Calculated properties

Mo2 Nb1(100) (space group Fmmm), 6.4 Å thick film | DFT (PBE) | mean distance to the nearest neighbour: 2.614 Å | distance between the film's outermost nuclei: 4.856 Å
Pt2CuAl6 (space group I4/mmm), (100) surface, 4.2 Å film | DFT (PBE) | mean distance to the nearest neighbour: 2.483 Å | distance between the film's outermost nuclei: 2.868 Å | shortest distance between two atoms: 2.443 Å